## TiV2 (I4/mmm)
HSE06 results
mean density of states in a window of roughly ±0.2 eV centred on E_F: 0.887 states/eV per atom
⟨v_F⟩: 3.454 10⁵ m/s
shear modulus (VRH average): 49.00 GPa
VRH Young's modulus: 133.5 GPa
second-order elastic constant C11: 273.6 GPa
second-order elastic constant C12: 90.07 GPa

## TiRh2 (Cmmm), +0.5% biaxial strain in the (001) plane
r2SCAN results
lowest zone-centre optic mode frequency (negative when imaginary): 98.51 1/cm

## BaMgHfSe4 (P4/nbm)
PBEsol results
heat of formation: -1.42 eV atom⁻¹

## Ca5As7P (Cm)
PBEsol results
hole effective mass (harmonic mean over directions): 0.283 m_e
shear modulus (VRH average): 32.55 GPa
VRH Young's modulus: 79.94 GPa
highest Γ-point phonon frequency of the simulation cell: 377.7 1/cm
energy relative to the composition-weighted average of Ca5P8 and Ca5As8 in their C2/m forms: -10.32 meV atom⁻¹
Poisson's ratio ν_H in the Hill approximation: 0.228

## AlIn5SbAs5 (P1)
r2SCAN results
highest Γ-point phonon frequency of the simulation cell: 315.0 1/cm
energy relative to the composition-weighted average of In6SbAs5 and Al6SbAs5 in their Cm forms: 5.473 meV atom⁻¹

## D022 VPd3 (I4/mmm)
optB88-vdW results
magnetic moment: 0.15 μB/atom

## Zr2Ni2Ga (Cmmm)
PBEsol results
incompressibility: 130 GPa

## NaSr2LaSe4 (P2/m), at the lattice parameters of NaSr2LaS4
r2SCAN results
theoretical minimum direct energy gap: 1.695 eV

## dilithium oxide (Fm-3m), under uniaxial strain of +4.5% in the [001] direction
BEEF-vdW results
lowest zone-centre optic mode frequency (negative when imaginary): 382.2 1/cm

## AlSH (P-6m2)
LDA results
average volume per atom: 10.8 Å³ per atom

## Ge2N2O (I4/mmm)
r2SCAN results
theoretical density: 4.774 g/cc
average nearest-neighbor distance ⟨d_NN⟩: 1.829 Å
lattice constant a: 3.664 Å
c: 9.808 Å
average distance from the Ge site to its 5 nearest neighbors: 1.921 Å

## SrNiF6 (R-3m), -1.5% biaxial strain in the (11-20) plane
PBE0 results
theoretical bandgap energy: 4.51 eV

## As3GaN4 (P3m1)
HSE06 results
mean density of states in a window of roughly ±0.2 eV centred on E_F: 0.090 states/eV per atom

## IrSF (P3m1), at 4 GPa
HSE06+D3 results
theoretical bandgap energy: 2.16 eV

## Y2Co2In (Immm)
WC results
magnetic moment: 0.11 μB/atom

## ZrCu2Si2 (Fmmm)
HSE06 results
mean density of states in a window of roughly ±0.4 eV centred on E_F: 0.200 states/eV per atom